First-principles data

## clean (0001) surface of ruthenium, reaction Hf(NMe2)4 → Hf(NMe2)3* + NMe2* (Hf(NMe2)4 = tetrakis(dimethylamido)hafnium) at a full inhibitor layer of acetylacetone (enol) (bound by Hacac → C5H7O2* + ½ H2; 2.5 per nm²), less one molecule per cell,, supercell area 1.57 nm², p_gas = 10 Pa
transition-state theory on rev-vdW-DF2//r²SCAN+rVV10 results
remark: not checked against measurements; from a constrained structure, not a true saddle; other bonds change too; the inhibitors move aside, over an unknown barrier; the product can fall back, so it assumes a further step that takes 1 s; with estimated vibrations
log10 of net reaction events per site per second at 150 °C, disregarding competing reactions: -22.9
log10 of net reaction events per site per second at 250 °C, disregarding competing reactions: -22.4
log10 of net reaction events per site per second at 350 °C, disregarding competing reactions: -22.0

## amorphous Al2O3 with 7.2 OH per 100 Å² of surface, reaction Mo(CO)6 → Mo(CO)5* + CO at a full inhibitor layer of 2,2,6,6-tetramethyl-3,5-heptanedione (enol) (bound by Hthd + OH* → C11H19O2* + H2O; 1.8 per nm²), less one molecule per cell,, supercell area 1.11 nm², p_gas = 10 Pa
transition-state theory on ωB97M-V//r²SCAN+rVV10 results
remark: not checked against measurements; one patch of a glass that a learned potential made; the slab has a lower form; with estimated vibrations
log10 of net reaction events per site per second at 150 °C, disregarding competing reactions: -6.7
log10 of net reaction events per site per second at 250 °C, disregarding competing reactions: -5.5
log10 of net reaction events per site per second at 350 °C, disregarding competing reactions: -4.8

## β-Si3N4(0001) surface terminated with 6.0 OH nm⁻² and 6.0 NH nm⁻², reaction O-H* + RuCp2 → O-Ru(C5H5)* + CpH (RuCp2 = bis(cyclopentadienyl)ruthenium), supercell area 1.50 nm², p_gas = 10 Pa
transition-state theory on ωB97M-V//r²SCAN+rVV10 results
remark: r2SCAN+rVV10 missed its lab check on sticking probabilities; the slab has a lower form
log10 of net reaction events per site per second at 150 °C, disregarding competing reactions: -20.1
log10 of net reaction events per site per second at 250 °C, disregarding competing reactions: -15.3
log10 of net reaction events per site per second at 350 °C, disregarding competing reactions: -12.3
log10 of net reaction events per site per second at 450 °C, disregarding competing reactions: -10.4

## methylated amorphous SiO2 with 2.8 × 10¹⁴ Si-CH3/cm² and 1.4 × 10¹⁴ OH/cm² (SiOCH model), reaction O-H* + HfCl4 → O-HfCl3* + HCl at a full inhibitor layer of acetic acid (bound by AcOH + OH* → C2H3O2* + H2O; 0.7 per nm²), supercell area 1.45 nm², p_gas = 10 Pa
transition-state theory on HSE06-D3(BJ)//r²SCAN+rVV10 results
remark: not checked against measurements; one patch of a glass that a learned potential made; the slab may have a lower form; with estimated vibrations
log10 of net reaction events per site per second at 150 °C, disregarding competing reactions: -2.3
log10 of net reaction events per site per second at 250 °C, disregarding competing reactions: -1.3
log10 of net reaction events per site per second at 350 °C, disregarding competing reactions: -1.1

## clean (111) surface of copper, reaction Hf(MeCp)2Me(OMe) → Hf(MeCp)2(OMe)* + Me* (Hf(MeCp)2Me(OMe) = methoxo(methyl)bis(methylcyclopentadienyl)hafnium) at a full inhibitor layer of aniline (bound by aniline → C6H6N* + ½ H2; 5.4 per nm²), less one molecule per cell,, supercell area 1.48 nm², p_gas = 10 Pa
transition-state theory on rev-vdW-DF2//r²SCAN+rVV10 results
remark: not checked against measurements; a lower path may exist; a surface atom is drawn up, over an unknown barrier; from a constrained structure, not a true saddle; the product can fall back, so it assumes a further step that takes 1 s; with estimated vibrations
log10 of net reaction events per site per second at 150 °C, disregarding competing reactions: -32.5
log10 of net reaction events per site per second at 250 °C, disregarding competing reactions: -29.2
log10 of net reaction events per site per second at 350 °C, disregarding competing reactions: -27.0

## clean TiN(100), reaction WF6 → WF6* (between the inhibitors) at a full inhibitor layer of aniline (bound by aniline → C6H6N* + ½ H2; 4.5 per nm²), less one molecule per cell,, supercell area 1.78 nm², p_gas = 10 Pa
transition-state theory on optB88-vdW//r²SCAN+rVV10 results
remark: not checked against measurements; from a constrained structure, not a true saddle; the adsorbed precursor is ionized, so this holds only at about one per cell; the top may be a constrained point on the way into the layer; with estimated vibrations
log10 of net reaction events per site per second at 250 °C, disregarding competing reactions: 4.0
log10 of net reaction events per site per second at 400 °C, disregarding competing reactions: 3.2
log10 of net reaction events per site per second at 550 °C, disregarding competing reactions: 0.6

## amorphous HfO2 with 6.7 OH per 100 Å² of surface, reaction O-H* + HfCl4 → O-HfCl3* + HCl at a full inhibitor layer of HCOOH (bound by HCOOH + OH* → CHO2* + H2O; 6.7 per nm²), less one molecule per cell,, supercell area 1.19 nm², p_gas = 10 Pa
transition-state theory on rev-vdW-DF2//r²SCAN+rVV10 results
remark: not checked against measurements; from a constrained structure, not a true saddle; one patch of a glass that a learned potential made; other bonds change too; with estimated vibrations
log10 of net reaction events per site per second at 150 °C, disregarding competing reactions: -16.2
log10 of net reaction events per site per second at 250 °C, disregarding competing reactions: -13.3
log10 of net reaction events per site per second at 350 °C, disregarding competing reactions: -11.4

## bare C54-TiSi2(001), reaction HfCl4 → HfCl4* (between the inhibitors) at a full inhibitor layer of bis(dimethylamino)dimethylsilane (bound by SiMe2(NMe2)2 → SiC4H12N* + C2H6N*; 1.3 per nm²), 1.57 nm² cell, gas at 10 Pa
transition-state theory on r²SCAN+rVV10 results
remark: not checked against measurements; from a constrained structure, not a true saddle; the slab has a lower form; the top may be a constrained point on the way into the layer; with estimated vibrations
log10 of net reaction events per site per second at 150 °C, disregarding competing reactions: 2.8
log10 of net reaction events per site per second at 250 °C, disregarding competing reactions: 2.2
log10 of net reaction events per site per second at 350 °C, disregarding competing reactions: 1.8

## bare W(110), reaction MoCl5 → MoCl4* + Cl* at a full inhibitor layer of CF3COOH (bound by CF3COOH → C2OF3* + O* + ½ H2; 3.4 per nm²), less one molecule per cell,, 1.48 nm² cell, gas at 10 Pa
transition-state theory on optB88-vdW//r²SCAN+rVV10 results
remark: not checked against measurements; from a constrained structure, not a true saddle; with estimated vibrations
log10 of net reaction events per site per second at 250 °C, disregarding competing reactions: 4.1
log10 of net reaction events per site per second at 400 °C, disregarding competing reactions: 3.8
log10 of net reaction events per site per second at 550 °C, disregarding competing reactions: 2.0

## hydroxylated m-ZrO2(-111), bridging OH coverage 4.5 nm⁻², reaction HfI4 → HfI3* + I*, supercell area 1.33 nm², p_gas = 10 Pa
transition-state theory on rev-vdW-DF2//r²SCAN+rVV10 results
remark: this method missed its lab check on sticking probabilities; includes a rearrangement of the surface; the product can fall back, so it assumes a further step that takes 1 s
log10 of net reaction events per site per second at 150 °C, disregarding competing reactions: -0.4
log10 of net reaction events per site per second at 250 °C, disregarding competing reactions: -0.3
log10 of net reaction events per site per second at 350 °C, disregarding competing reactions: -0.2
log10 of net reaction events per site per second at 450 °C, disregarding competing reactions: -0.2

## amorphous TiO2 with 4.1 OH per 100 Å² of surface, reaction O-H* + MoO2Cl2 → O-MoO2Cl* + HCl, supercell area 1.46 nm², p_gas = 10 Pa
transition-state theory on r²SCAN+rVV10 results
remark: this method missed its lab check on sticking probabilities; a higher saddle may lie on the way; one patch of a glass that a learned potential made
log10 of net reaction events per site per second at 150 °C, disregarding competing reactions: 4.3
log10 of net reaction events per site per second at 250 °C, disregarding competing reactions: 4.2
log10 of net reaction events per site per second at 350 °C, disregarding competing reactions: 4.2
log10 of net reaction events per site per second at 450 °C, disregarding competing reactions: 4.1

## bare Mo(110), reaction C5H13O2Si* + H2O → C5H14O2Si + OH* at a full inhibitor layer of trimethoxy(propyl)silane (bound by Si(nPr)(OMe)3 → SiC5H13O2* + CH2O* + ½ H2; 2.0 per nm²), 1.54 nm² cell, gas at 10 Pa
transition-state theory on rev-vdW-DF2//r²SCAN+rVV10 results
remark: r2SCAN+rVV10 missed its lab check on layers' densities and losses; other bonds change too; the loss may only thin the layer; the saddle may be that of another motion
log10 of net reaction events per site per second at 150 °C, disregarding competing reactions: -7.2
log10 of net reaction events per site per second at 250 °C, disregarding competing reactions: -3.2
log10 of net reaction events per site per second at 350 °C, disregarding competing reactions: -0.6
log10 of net reaction events per site per second at 450 °C, disregarding competing reactions: 1.0